Calculated properties

When the intermediate in the aqueous cleavage of the B-O bond of B(OH)2-OSi(OH)3 (a cluster model of borosilicate glass) by F⁻ (3 further explicit waters, etchant at 1 mol/L, associative path; at this point: adduct) is calculated with ωB97M-V/SMD//B3LYP-D4, the B–O(leaving group) Wiberg bond index is 0.79, the partial charge on the central B from IAO population analysis is 0.94 e, the q_IAO(leaving O) is -0.92 e and the Wiberg bond index of the newly formed B–F bond is 0.68. We ran ωB97M-V/SMD//B3LYP-D4 on the second intermediate in the aqueous cleavage of the B-O bond of B(OH)2-OPO(OH)2 (a cluster model of borophosphosilicate glass) by acid hydrolysis with H3O⁺ (3 further explicit waters, etchant at 1 mol/L, associative path; at this point: adduct) and found that its B–O(leaving group) Wiberg bond index is 0.64, its partial charge on the central B from IAO population analysis is 0.92 e and its q_IAO(leaving O) is -0.87 e. When the first transition state in the aqueous cleavage of the B-O bond of B(OH)2-OSi(OH)3 (a cluster model of borosilicate glass) by NH3 (3 further explicit waters, etchant at 1 mol/L, associative path; at this point: B-N forms) is calculated with ωB97M-V/SMD//B3LYP-D4, the B–O(leaving group) Wiberg bond index is 0.93, the partial charge on the central B from IAO population analysis is 0.94 e, the q_IAO(leaving O) is -0.87 e and the Wiberg bond index of the forming B–N bond is 0.11. We ran ωB97M-V/SMD//B3LYP-D4 on the intermediate in the aqueous cleavage of the B-O bond of B(OH)2-OSi(OH)3 (a cluster model of borosilicate glass) by F⁻ with NH4⁺ (3 further explicit waters, etchant at 1 mol/L, its parts already together, associative path; at this point: adduct) and found that its B–O(leaving group) Wiberg bond index is 0.80, its partial charge on the central B from IAO population analysis is 0.93 e, its q_IAO(leaving O) is -0.91 e and its Wiberg bond index of the newly formed B–F bond is 0.64. When the first intermediate in the aqueous cleavage of the B-O bond of B(OH)2-OPO(OH)2 (a cluster model of borophosphosilicate glass) by water (helped by H3PO4) (3 further explicit waters, etchant at 1 mol/L, associative path; at this point: adduct) is calculated with ωB97M-V/SMD//B3LYP-D4, the B–O(leaving group) Wiberg bond index is 0.75, the partial charge on the central B from IAO population analysis is 0.91 e and the q_IAO(leaving O) is -0.84 e. We ran ωB97M-V/SMD//B3LYP-D4 on the first transition state in the aqueous cleavage of the B-O bond of [B(OH)F2-OSiH3]⁻ (a cluster model of borosilicate glass) by HF2⁻ (3 further explicit waters, etchant at 1 mol/L, dissociative path; at this point: B-O breaks and H transfer) (remark: continuum solvation is poor at so high a charge) and found that its B–O(leaving group) Wiberg bond index is 0.16, its partial charge on the central B from IAO population analysis is 1.07 e and its q_IAO(leaving O) is -0.88 e. When the second transition state in the aqueous cleavage of the B-O bond of B(OH)2-OSi(OH)3 (a cluster model of borosilicate glass) by HF with H3O⁺ (3 further explicit waters, etchant at 1 mol/L, its parts already together, associative path; at this point: H transfer) is calculated with ωB97M-V/SMD//B3LYP-D4, the B–O(leaving group) Wiberg bond index is 0.77, the partial charge on the central B from IAO population analysis is 0.96 e and the q_IAO(leaving O) is -0.90 e. When aqueous [B(OH)3-OH]⁻ (pre-attack state, target bond denoted by the dash) is calculated with ωB97M-V/SMD//B3LYP-D4, the B–O(leaving group) Wiberg bond index is 0.77, the partial charge on the central B from IAO population analysis is 0.91 e, the q_IAO(leaving O) is -0.86 e, the HOMO level is -10.080 eV and the lowest unoccupied MO energy (orbital may be spatially diffuse) is 0.796 eV. We ran ωB97M-V/SMD//B3LYP-D4 on the second intermediate in the aqueous cleavage of the B-O bond of B(OH)2-OSi(OH)3 (a cluster model of borosilicate glass) by H2F3⁻ (3 further explicit waters, etchant at 1 mol/L, associative path; at this point: adduct) and found that its B–O(leaving group) Wiberg bond index is 0.54, its partial charge on the central B from IAO population analysis is 0.97 e, its q_IAO(leaving O) is -0.78 e and its Wiberg bond index of the newly formed B–F bond is 0.73. We ran ωB97M-V/SMD//B3LYP-D4 on the second transition state in the aqueous cleavage of the B-O bond of B(OH)2-OSi(OH)3 (a cluster model of borosilicate glass) by water (helped by acetic acid) (3 further explicit waters, etchant at 1 mol/L, associative path; at this point: 2 H transfers) and found that its B–O(leaving group) Wiberg bond index is 0.60, its partial charge on the central B from IAO population analysis is 0.89 e and its q_IAO(leaving O) is -0.80 e. We ran ωB97M-V/SMD//B3LYP-D4 on aqueous [B(OH)3-OSiH3]⁻ (before any attack on the bond shown by the dash) (remark: continuum solvation is poor at so high a charge) and found that its B–O(leaving group) Wiberg bond index is 0.72, its partial charge on the central B from IAO population analysis is 0.88 e, its q_IAO(leaving O) is -0.94 e, its HOMO level is -9.996 eV and its lowest unoccupied MO energy (orbital may be spatially diffuse) is 0.833 eV. When the first transition state in the aqueous cleavage of the B-O bond of B(OH)2-OSi(OH)3 (a cluster model of borosilicate glass) by water (3 further explicit waters, in pure water, associative path; at this point: B-O forms) is calculated with ωB97M-V/SMD//B3LYP-D4, the B–O(leaving group) Wiberg bond index is 0.90, the partial charge on the central B from IAO population analysis is 0.93 e, the q_IAO(leaving O) is -0.88 e and the Wiberg bond index of the forming B–O bond is 0.28. We ran ωB97M-V/SMD//B3LYP-D4 on the first intermediate in the aqueous cleavage of the B-O bond of B(OH)2-OSi(OH)3 (a cluster model of borosilicate glass) by H3PO4 (2 further explicit waters, etchant at 1 mol/L, associative path; at this point: adduct) and found that its B–O(leaving group) Wiberg bond index is 0.78, its partial charge on the central B from IAO population analysis is 0.89 e and its q_IAO(leaving O) is -0.91 e. We ran ωB97M-V/SMD//B3LYP-D4 on the second transition state in the aqueous cleavage of the B-O bond of B(OH)2-OSi(OH)3 (a cluster model of borosilicate glass) by NH2O⁻ (3 further explicit waters, etchant at 1 mol/L, associative path; at this point: B-O breaks) and found that its B–O(leaving group) Wiberg bond index is 0.22, its partial charge on the central B from IAO population analysis is 0.90 e and its q_IAO(leaving O) is -1.01 e. We ran ωB97M-V/SMD//B3LYP-D4 on the first transition state in the aqueous cleavage of the B-O bond of B(OH)2-OSi(OH)3 (a cluster model of borosilicate glass) by H2O2 (keeping its O-O bond) (3 further explicit waters, etchant at 1 mol/L, associative path; at this point: B-O forms and H transfer) and found that its B–O(leaving group) Wiberg bond index is 0.81, its partial charge on the central B from IAO population analysis is 0.88 e, its q_IAO(leaving O) is -0.90 e and its Wiberg bond index of the forming B–O bond is 0.53. When the first intermediate in the cleavage of the B–O bond of the B2O3 cluster model B(OH)2-OB(OH)2 by HF in aqueous solution (3 further explicit waters, etchant at 1 mol/L, associative path; at this point: adduct) is calculated with ωB97M-V/SMD//B3LYP-D4, the B–O(leaving group) Wiberg bond index is 0.75, the partial charge on the central B from IAO population analysis is 0.95 e, the q_IAO(leaving O) is -0.76 e and the Wiberg bond index of the newly formed B–F bond is 0.68. When the second transition state in the aqueous cleavage of the B-O bond of B(OH)F-OSi(OH)3 (a cluster model of borosilicate glass) by OH⁻ (3 further explicit waters, etchant at 1 mol/L, associative path; at this point: B-O breaks) is calculated with ωB97M-V/SMD//B3LYP-D4, the B–O(leaving group) Wiberg bond index is 0.17, the partial charge on the central B from IAO population analysis is 0.98 e and the q_IAO(leaving O) is -1.03 e. When the second intermediate in the aqueous cleavage of the B-O bond of BF2-OSi(OH)3 (a cluster model of borosilicate glass) by HF with H3O⁺ (3 further explicit waters, etchant at 1 mol/L, its parts already together, associative path; at this point: adduct) is calculated with ωB97M-V/SMD//B3LYP-D4, the B–O(leaving group) Wiberg bond index is 0.60, the partial charge on the central B from IAO population analysis is 1.10 e and the q_IAO(leaving O) is -0.76 e. When the first transition state in the aqueous cleavage of the B-O bond of B(OH)2-OSi(OH)3 (a cluster model of borosilicate glass) by H3PO4 with H3O⁺ (3 further explicit waters, etchant at 1 mol/L, its parts already together, associative path; at this point: B-O forms) is calculated with ωB97M-V/SMD//B3LYP-D4, the B–O(leaving group) Wiberg bond index is 0.84, the partial charge on the central B from IAO population analysis is 0.90 e, the q_IAO(leaving O) is -0.89 e and the Wiberg bond index of the forming B–O bond is 0.40. We ran ωB97M-V/SMD//B3LYP-D4 on the first transition state in the aqueous cleavage of the B-O bond of [B(OH)3-OSiH3]⁻ (a cluster model of borosilicate glass) by HF2⁻ (3 further explicit waters, etchant at 1 mol/L, dissociative path; at this point: B-O breaks and H transfer) (remark: continuum solvation is poor at so high a charge) and found that its B–O(leaving group) Wiberg bond index is 0.36, its partial charge on the central B from IAO population analysis is 0.87 e and its q_IAO(leaving O) is -0.86 e. We ran ωB97M-V/SMD//B3LYP-D4 on the first transition state in the aqueous cleavage of the B-O bond of [B(OH)F2-OSiH3]⁻ (a cluster model of borosilicate glass) by HF with H3O⁺ (3 further explicit waters, etchant at 1 mol/L, its parts already together, dissociative path; at this point: B-O breaks and 2 H transfers) and found that its B–O(leaving group) Wiberg bond index is 0.16, its partial charge on the central B from IAO population analysis is 1.09 e and its q_IAO(leaving O) is -0.85 e.